First-principles data

ZrMnP (Pnma), (210) surface, ending in P over Zr by r²SCAN => scalar surface stress ½ Tr f (positive if tensile) 0.4 N/m
magnesium tantalum oxide Mg₃Ta₆O₁₁ (P3̄m1), (0001) slab, Mg-terminated, with 3 O beneath, from the bulk band edges by r²SCAN => electron affinity 2.57 eV
Ge₀.₉₃₈Zn₀.₀₆₂Se (Pnma), random alloy by r2SCAN+rVV10 => ΔH_mix 15.6 meV atom⁻¹, interaction parameter Ω 0.532 eV per shared site, crystallographic density Dx 5.26 g/cm3, (V − V_Vegard)/V_Vegard 0.4 %
SbAsSe₃ (Pnma), hydrogen in an interstitial position (Hᵢ) by r2SCAN+rVV10 with HSE06 band edges => (1−/1+) level relative to the valence band maximum 0.81 eV, (1−/1+) level's depth below the conduction band minimum 0.12 eV
calcium indium oxide (Fd3̄m), magnesium substitutional on indium (Mg_In), in the growth that favours it most by r2SCAN with HSE06 band edges (remark: further charges may be stable) => formation energy E_f of the defect with charge +1 for a Fermi level at the top of the valence band 2.30 eV, formation energy E_f of the defect with charge 0 for a Fermi level at the top of the valence band 1.91 eV, formation energy E_f of the defect with charge -1 for a Fermi level at the top of the valence band 3.10 eV
zinc blende boron nitride (F4̄3m), migration of the Al_B–V_B pair, charge state -3 by r²SCAN => migration barrier for 3D percolation 3.34 eV, highest saddle-point energy for solute jumps 0.57 eV
V2O3(SeO4)2 (C2/c), N on O's site, site 8f at 0.24 0.15 0.28 by r2SCAN with HSE06 band edges => number of unpaired electrons in the +3 charge state 0.00, number of unpaired electrons in the +2 charge state 1, number of unpaired electrons in the +1 charge state 0.00, number of unpaired electrons in the 0 charge state 1, number of unpaired electrons in the -1 charge state 0.00
perovskite CaZrS3 (Pnma), Cl on S's site, site 4c at 0.46 0.25 0.63, in the growth that favours it most by r2SCAN with HSE06 band edges => ΔHf (EF = E_VBM + Eg/2) -0.29 eV
monoclinic HfO2 (P21/c), Al on Hf's site next to Ta on Hf's site by PBE0 (remark: the host may rearrange around Al_Hf–Ta_Hf(+2)) => (1+/2+) level relative to the valence band maximum 0.60 eV
cobalt platinum telluride CoPtTe₄ (P2/m), (101) slab, Te-terminated, with Co beneath by r2SCAN+rVV10 => electron work function 4.98 eV
LuBiO3 (C2/c), interstitial O by r2SCAN with HSE06 band edges => (0/2+) level relative to the valence band maximum 0.83 eV, (0/2+) level's depth below the conduction band minimum 3.27 eV, (2−/0) level relative to the valence band maximum 1.75 eV, (2−/0) level's depth below the conduction band minimum 2.35 eV
YSbS₃ (P2₁/m), antisite antimony on the sulfur sublattice (Sb_S), site 2e at 0.46 0.25 0.33 by r2SCAN+rVV10 with HSE06 band edges => (1−/1+) level relative to the valence band maximum 0.83 eV, (1−/1+) level's depth below the conduction band minimum 0.56 eV
AuBe (P213), (100) surface, ending in AuBe over AuBe by r²SCAN => electron work function 4.75 eV
K2AuSb (Cmcm), (110) surface, ending in half a plane of K over Sb by r2SCAN+rVV10 => scalar surface stress ½ Tr f (positive if tensile) -0.1 N/m
lanthanum gold selenide La₅AuSe₄ (Immm), (001) slab, terminated by half a layer of LaSe, with LaSe, LaSe and LaAu beneath by r2SCAN+rVV10 => electron work function 2.21 eV
B-ditantalum pentoxide, ruthenium substitutional on tantalum (Ru_Ta) by r2SCAN with HSE06 band edges (remark: further charges may be stable) => (1+/2+) level relative to the valence band maximum 1.05 eV, (1+/2+) level's depth below the conduction band minimum 3.64 eV, (0/1+) level relative to the valence band maximum 1.35 eV, (0/1+) level's depth below the conduction band minimum 3.34 eV, (1−/0) level relative to the valence band maximum 2.61 eV, (1−/0) level's depth below the conduction band minimum 2.09 eV